First-principles data

AlCoIrTi (No. 216)
functional: r2SCAN
lattice constant a: 5.995 Å
density: 10.05 g/cm³
mean distance to the nearest neighbour: 2.596 Å